First-principles data

compound & system & functional & remark & result \\
\hline
monoclinic gallium oxide & substitutional F impurity at the O site neighboring a substitutional Li impurity at the Ga site (F_O–Li_Ga), charge +1, spin 1, on the Ga site with 4 O at a mean 1.84 Å and the O site with 3 Ga at a mean 1.91 Å, about Cs symmetry, nucleus: Ga with 6 O at 1.93 to 2.07 Å, 2.01 Å from the atom with the most spin, mean of 2 alike & r2SCAN on HSE06 geometries & the sign means little, as η is near 1 & nuclear quadrupole coupling constant (NQCC) of gallium-69 10.1 MHz \\
gallium nitride & substitutional S impurity at the N site neighboring a vacancy on the Ga sublattice (S_N–V_Ga), charge 0, spin 1, about C1 symmetry, nucleus: Ga with 4 N at 1.93 to 1.96 Å, 1.93 Å from the atom with the most spin, the lower in isotropic coupling's size of 2 such & PBEsol on HSE06 geometries & - & nuclear quadrupole coupling constant (NQCC) of gallium-69 10.8 MHz; N↑ − N↓ in the atom's Voronoi cell -0.001 electrons \\